Calculated properties

Task: estimate the LAK on r²SCAN geometries result for Si3Ge (P-4m2) with In on 0.521% of the Si sites (1.9×10²⁰ cm⁻³) (ordered alloy, periodic array of neutral dopants, site beside 2 Si and 2 Ge, at the undoped r2SCAN lattice, site symmetry mm2, no spin-orbit coupling) (remark: not checked against measurements; another form is close in energy, and other methods may prefer it).
Answer: Γ→Z conduction valley energy at fraction 0.33 relative to the conduction band edge (undoped host) 0.156 eV and variation with doping of Ec − E_CBM for the valley at 0.33 of the way from Γ to Z 0.003 eV

Task: estimate the LAK on r²SCAN geometries result for Si3Ge (P-4m2) with Sb on 1.04% of the Si sites (3.8×10²⁰ cm⁻³) (ordered alloy, periodic array of neutral dopants, site beside 2 Si and 2 Ge, at the undoped r2SCAN lattice, site symmetry mm2, no spin-orbit coupling) (remark: not checked against measurements; another form is close in energy, and other methods may prefer it).
Answer: Γ→Z conduction valley energy at fraction 0.33 relative to the conduction band edge (undoped host) 0.156 eV and variation with doping of Ec − E_CBM for the valley at 0.33 of the way from Γ to Z 0.001 eV

Q: What does HSE06 on r²SCAN geometries give for the P-4m2 phase of Si3Ge with beryllium substituted for 2.08% of its silicon atoms (7.5×10²⁰ dopants per cm³) (ordered alloy, periodic neutral dopants, site beside 2 Si and 2 Ge, undoped r2SCAN lattice, site symmetry mm2, no SOC) (remark: not checked against measurements; another form is close in energy, and other methods may prefer it)?
A: The Γ→Z conduction valley energy at fraction 0.33 relative to the conduction band edge (undoped host) is 0.179 eV and the variation with doping of Ec − E_CBM for the valley at 0.33 of the way from Γ to Z is 0.002 eV.